First-principles data

extra oxygen atom in an interstitial position near the boundary between Al₂O₃ (amorphous) and MoS₂ (monolayer), 5.5 Å into the amorphous Al2O3 from interface 1, bonded to 2 Al + 1 O at charge +1, bonded to 3 Al at charge -2 by r2SCAN+rVV10 (remark: one site in one model; its depth differs with its charge; the same calculation in HSE06 missed its lab check) -> U_eff = E(q+1) + E(q−1) − 2E(q) at q = 0 0.91 eV
Cl-doped 2H-MoSe₂ (P63/mmc) with 1% of Se sites substituted (3.2×10²⁰ cm⁻³), bulk layered crystal, periodic array of neutral dopants, at the undoped r2SCAN+rVV10 lattice, site symmetry 3m, no spin-orbit coupling by LAK on r2SCAN+rVV10 geometries (remark: the same calculation in HSE06 missed its lab check; another form is close in energy, and other methods may prefer it; its carriers are neither clearly free nor bound) -> theoretical Δ(EC − EV) on doping for the host-like band edges -0.016 eV
hydroxylated m-HfO₂(001) at a bridging OH coverage of 7.6 nm⁻², C atom (in C7H11HfN; bonded to H, 2 C and Hf; one of 5 alike) of the adsorbed product of the step O-H* + O-Hf(C5H5)(NMe2)2* → (O)2Hf(C5H5)(NMe2)* + HNMe2 (earlier: HfCp(NMe2)3 binds at O-H and loses NMe2 as HNMe2), coverage 0.95 per nm² by HSE06 ΔSCF on r2SCAN+rVV10 geometries (remark: not checked against measurements; the product may have lower forms) -> C 1s core-level shift with respect to C bound to H, 2 C and Hf in gas-phase CpHf(NMe2)3 -0.10 eV
amorphous In-Ga-Zn-O (In:Ga:Zn = 1:3:2), In atom (neighbours O at 2.03, 2.14, 2.16, 2.23 and 2.24 Å; nearest metal Ga at 2.95 Å; 2.18 Å from the defect) at an O vacancy (charge +2; the missing O was bonded to 2 In and 1 Ga; nearest metals In at 2.2 Å, Ga at 2.8 Å, In at 3.0 Å, Zn at 3.2 Å and Ga at 3.3 Å) by HSE06 on r2SCAN geometries (remark: such values missed their lab check, which had only other elements; a learned potential made the glass) -> nuclear quadrupole interaction constant C_Q(¹¹⁵In) 398 MHz, asymmetry ηQ of the quadrupole coupling tensor 0.72
rupture of the Si–O linkage of Si(OH)F₂-OSi(OH)₃ (a molecular model of SiO₂) in water on attack by HO₂⁻ (whose O–O linkage stays intact), 3 further explicit waters, etchant at 1 mol/L, associative path by ωB97M-V/SMD//B3LYP-D4 (remark: this method missed its lab check; the change with temperature is unreliable) -> effective activation Gibbs energy at 80 °C (maximum rise above the lowest preceding minimum, reactants and off-path minima included) 80.8 kJ mol⁻¹, lg(k/s⁻¹) per bond from Eyring theory at 80 °C and c(etchant) = 1 mol/L 0.9
α-Al2O3 [R-3c], interstitial W, net spin 0 μB at charge 0 and 1 μB at charge -1 by DD-r2SCAN (remark: one charge is never the lowest (negative U)) -> ΔQ (0/-1) 7.90 amu^½ Å, largest shift in atomic position between the relaxed 0 and -1 charge states 1.32 Å
polar o-Hf₀.₅Zr₀.₅O₂ with 3.12% of the cations replaced by Be and 1.56% of the O sites left vacant as compensation, clamped to the polar phase's (111) plane at 0% biaxial strain, in its own lowest orientation, one quasi-random Zr16Hf15BeO63 cell by HSE06 on r2SCAN+rVV10 geometries (remark: not checked against measurements) -> relative energy (polar Pca2_1 film = 0) 0.0 meV per formula unit
amorphous In-Ga-Zn oxide (In:Ga:Zn = 3:1:1), In atom (bonded to 5 O; 3.98 Å from the defect) at interstitial H (charge -1; as H on metal; nearest metals Zn at 1.6 Å, In at 2.0 Å, In at 2.7 Å, Ga at 3.1 Å and In at 3.4 Å) by HSE06 on r2SCAN geometries (remark: such values missed their lab check, which had only other elements; a learned potential made the glass; usually not the lowest form at this charge) -> nuclear quadrupole interaction constant C_Q(¹¹⁵In) 336 MHz
gaseous Cr(thd)2(bipy), from the crystal with space group Pbcn, 4 formula units per primitive cell by rev-vdW-DF2 -> net dipole moment 0.54 D, average Cr-O bond distance 1.956 Å, average Cr-N bond distance 1.990 Å
AlN(0001) with H₂O adsorbed on a quarter of the first-layer Al atoms and OH on all the others, O atom (in C2H3O2; bonded to C, and to Al of the surface) of reacted acetic acid (split into C2H3O2 (on Al) and H (on O)), coverage 1.00 per nm² by HSE06 ΔSCF on r2SCAN+rVV10 geometries (remark: its lab check passed, but had no case like this; the slab has an unscreened polarization field; the surface is metastable, as it has a lower form; the slab's own field lowers the top's lines by roughly 0.55 eV against the substrate's; other products may be lower) -> O 1s BE (vs. E_vac of the adsorbate-free surface, one-point calibration to experiment) 537.28 eV
Ir [Fm3̄m], crystal surface cut parallel to the (5 5 1̄) plane, unreconstructed, vicinal to (110) by RPBE on rescaled PBEsol geometries (remark: not checked against measurements) -> specific surface energy 2.52 J m⁻²
hydroxylated bixbyite Y2O3(111), with 3.1 bridging OH per nm², F atom (in C2F3O2; bonded to C; one of 2 alike) of the adsorbed product of the step OH* + CF3COOH → O2CCF3* + H2O, coverage 0.52 per nm² by HSE06 ΔSCF on r2SCAN+rVV10 geometries (remark: its lab check passed, but had no case like this; the product may have lower forms) -> F 1s BE (vs. E_vac of the adsorbate-free surface, one-point calibration to experiment) 693.30 eV
hydrogen at an interstitial site near the junction of orthorhombic-phase HfO₂(100) and amorphous SiO₂, 0.7 Å into the amorphous SiO2 from interface 1, bonded to 1 O at charge +1, bonded to 1 Si at charge -1 by HSE (remark: one site in one model) -> net spin moment, q = +1 0.00 μ_B, d_min of the H atom (bond to O, q = +1) 0.967 Å, net atomic charge on the H atom from IAO population analysis, charge state +1 0.41 e
gaseous BMe(NMe3), name: methyl(trimethylamine)boron by G0W0@ωB97X-D3(BJ)//ωB97X-D3(BJ) -> binding energy of occupied level 1 counted down from the HOMO, degenerate levels counted once 5.9 eV, binding energy of occupied level 2 counted down from the HOMO, degenerate levels counted once 11.1 eV, binding energy of occupied level 3 counted down from the HOMO, degenerate levels counted once 13.4 eV, binding energy of occupied level 4 counted down from the HOMO, degenerate levels counted once 13.8 eV, binding energy of occupied level 5 counted down from the HOMO, degenerate levels counted once 14.2 eV, binding energy of occupied level 6 counted down from the HOMO, degenerate levels counted once 15.0 eV
N diffusion along the coincidence interface of Cu(111) with N-terminated wurtzite AlN(000-1), matched at 13:9 surface cells, rotated by 13.9°, AlN strained by -2.2% and -2.2% by RPBE (remark: the same calculation in r2SCAN missed its lab check; an idealized interface; the cell's two interfaces act on each other across the thin layer) -> activation energy Q for diffusion parallel to [1̄01], incl. any defect formation 0.55 eV, activation energy Q for diffusion parallel to [12̄1], incl. any defect formation 0.55 eV, activation energy difference relative to bulk diffusion, along the easiest direction -0.31 eV, effective boundary activation energy with segregation, Qgb + E_seg, minus the bulk activation energy (lowest-Q direction) -0.82 eV
wurtzite ZnO, Na_{Zn}–Na_{Zn} pair, charge -1, spin 1/2, about Cs symmetry by HSE -> integrated spin density summed over all Na sites 0.01 electrons, integrated spin density summed over all O sites 0.98 electrons, integrated spin density summed over all Zn sites 0.01 electrons
3C-SiC [F-43m], vanadium (V, which isn't a vacancy) on Si's site, 3C polytype, charge -1, spin 1, about Td symmetry, nucleus: Si with 4 C at 1.89 Å, 5.34 Å from the atom with the most spin, mean of 12 alike by DD-PBE0 on HSE06 geometries -> spin-up minus spin-down electron count in the atom's Voronoi cell 0.001 electrons
Mg diffusion along the coincidence interface of Rh(111) with N-terminated TiN(111), matched at 16:13 surface cells, rotated by 13.9°, TiN strained by -0.4% and -0.4% by GGA-PBEsol (remark: the same calculation in r2SCAN missed its lab check; an idealized interface) -> energy change on segregation from the lowest-energy site in bulk Rh (negative if energetically favourable) -1.18 eV
Ta3N5 [Cmcm], interstitial F by HSE (remark: a lower state may be missing; the guest may have taken a host atom's site; an unsure finite-size correction; this method missed its lab check) -> (+5/+3) thermodynamic transition level above the valence band edge 0.79 eV, (+5/+3) thermodynamic transition level below the conduction band edge 1.48 eV
amorphous In-Ga-Zn oxide (In:Ga:Zn = 3:2:1), In atom (bonded to 5 O; 3.59 Å from the defect) at interstitial H (charge +1; as a hydroxyl; nearest metals In at 2.6 Å, In at 2.7 Å, In at 2.7 Å, Ga at 2.8 Å and In at 3.0 Å) by r²SCAN (remark: not checked against measurements; a learned potential made the glass; without the cell's charged background, about 0.2 eV higher per unit of positive charge; with the core hole its sign may differ) -> initial-state contribution to the In 1s binding energy shift from the average over In atoms in the defect-free film 0.04 eV, ΔEB(In 1s, initial state) with respect to the same site in the defect-free cell 0.09 eV
InAlP₂ (space group P-4m2) in which Ge replaces 3.12% of the In atoms (3.4×10²⁰ cm⁻³), ordered alloy, periodic array of neutral dopants, at the undoped r2SCAN lattice, no spin-orbit coupling by TASK on r2SCAN geometries (remark: not checked against measurements) -> EV(doped) − EV(undoped) with the host cores aligned -0.012 eV, spectral weight PKm(k) of the valence band edge state 99 %, Ge share of the VB edge 0.1 %, spin splitting at the top of the valence band (E_minority − E_majority) 0.007 eV, doping-induced conduction band edge shift (aligned at the host cores) -0.040 eV, unfolded weight at the conduction band edge Ec 95 %
Ti₅Si₃ [P6₃/mcm], Nb_{Ti}, the lowest of the inequivalent sites by RPBE on r2SCAN geometries (remark: not checked against measurements) -> Nb impurity formation energy, referenced to bulk Nb and bulk Ti 0.22 eV
HfZrO₄ [Pc], Ga_{Hf}–Y_{Hf} pair, polar orthorhombic phase, Hf and Zr in alternate (001) planes, charge -1, spin 1/2, about C1 symmetry, nucleus: Zr with 7 O at 2.02 to 2.27 Å, 2.27 Å from the atom with the most spin by r2SCAN on HSE06 geometries (remark: a lower, rearranged state exists) -> quadrupole interaction constant eQV_zz/h for zirconium-91 -33.5 MHz, spin-up minus spin-down electron count in the atom's Voronoi cell -0.008 electrons
aqueous reaction CH3C(O)OOH + H16GeO2Si9 (SMILES [OH][Ge]1([OH])[SiH]2[SiH2][SiH]3[SiH2][SiH]([SiH2]2)[SiH2][SiH]1[SiH2]3) → CH3COOH + H16GeO3Si9 (SMILES [OH][Ge]1([OH])[O][SiH]2[SiH2][SiH]3[SiH2][SiH]([SiH2]2)[SiH2][SiH]1[SiH2]3), undissociated molecules at 1 mol/L in pure water, no explicit solvent by LC-ωPBE-D3(BJ)/SMD//B3LYP-D4 (remark: checked against only a few measurements) -> reaction free energy at 25 °C -429.1 kJ mol⁻¹
Ni₂Al₃ [P3̄m1], Heᵢ, most stable site, He next to 8 Al and 6 Ni by r²SCAN (remark: rough, from a coarse k-mesh) -> V_rel 3.8 Å³
the reaction Si2H6* → SiH3SiH2* + H* on Ru(0001) precovered with 5.9 Cl per nm², 1.02 nm² cell by rev-vdW-DF2 (remark: this method missed its lab check on clean surfaces' barriers; an adsorbate has partly split; it may split as it lands) -> activation energy (Ea) relative to the adsorbed reactant state 0.03 eV
amorphous InGaZnO4 with 6.9 OH per nm², surface O atom (bonded to Ga and In; accepting an H bond from N; 0.4 Å below the adsorbate-free surface's top heavy atom) beside reacted SiH2(NEt2)2 (turned into C8H23N2Si (with H from the slab, on Ga and O)), coverage 0.43 per nm² by r2SCAN+rVV10 (remark: one small patch, and a learned potential made the glass; the surface is metastable, as it has a lower form; other products may be lower) -> d(O–Ga) 1.85 Å, d(O–In) 2.02 Å, H···A contact length of the accepted hydrogen bond (D = N) 1.69 Å
amorphous gallium zinc oxide with an atomic Ga:Zn ratio of 5:1, O atom (neighbours Ga at 1.85 Å (which has 4 O), Ga at 1.88 Å (4 O), Ga at 1.93 Å (4 O); 2.43 Å from the defect) at an O vacancy (charge +2; the missing O was bonded to 3 Ga; nearest metals Ga at 2.0 Å, Ga at 2.1 Å, Ga at 2.7 Å, Ga at 2.7 Å and Zn at 3.2 Å), 1 eV broadening, energy scale calibrated to ZnO's measured peak by LAK with a full core hole on r2SCAN geometries (remark: such values missed their lab check; a learned potential made the glass) -> rising-edge energy at 0.25 Mb in the O K-edge absorption spectrum 532.84 eV, O K-edge XAS centroid (528–548 eV) 538.64 eV, 1st peak energy in O K-XANES (of 2 peaks) 534.2 eV, O K-edge NEXAFS peak energy (2nd peak out of 2) 537.2 eV
Si₃H₈(ads) on Mo₃Si(110) (Si-term., 3.7 N(CH₃)₂/nm² preadsorbed), 1.35 nm² cell by rev-vdW-DF2 (remark: the layer rearranges into a higher form than its reference, and a lower one may exist; an adsorbate has partly split; the search may have missed a lower arrangement of the layer) -> sum of net atomic Bader charges over the adsorbate -0.59 e, work-function difference between the surface with and without the adsorbate 0.54 eV, maximum harmonic vibrational wavenumber of the adsorbate 2150 cm^-1
α-quartz SiO2 [P3221], Al on Si's site next to interstitial Li, charge -1, spin 1/2, about C1 symmetry, nucleus: O with 2 Si at 1.60 to 1.63 Å, 3.63 Å from the atom with the most spin by PBEsol on HSE06 geometries (remark: this charge is never the stable one) -> isotropic hyperfine interaction with the oxygen-17 nucleus -32.8 MHz, A_dip(¹⁷O) (A∥ = A_iso + 2A_dip) -3.92 MHz, ¹⁷O NQCC -5.07 MHz, spin-up minus spin-down electron count in the atom's Voronoi cell 0.037 electrons
Pb_Se defect in a free-standing 2H-MoSe₂ monolayer by r2SCAN+rVV10 (remark: such values missed their lab check) -> (−1/−2) thermodynamic transition level above the valence band edge 2.05 eV, (−1/−2) thermodynamic transition level below the conduction band edge -0.48 eV, position of the -1/-2 defect transition level relative to E_vac -3.53 eV
Ga dangling bond back-bonded to three N atoms near the Al₂SiO₅/GaN(0001) interface, 0.9 Å into the GaN from interface 1, the Ga face, (0001), of GaN against Al2SiO5, total charge 0, reaction: among the atoms of Ga• + H2, a step that breaks H-H and forms Ga-H by RPBE (remark: one path at one site in one model; a more direct path may be much lower; not checked against measurements) -> transition-state energy, ETS, with the bare neutral dangling bond and H₂ in the gas phase as the energy zero 2.13 eV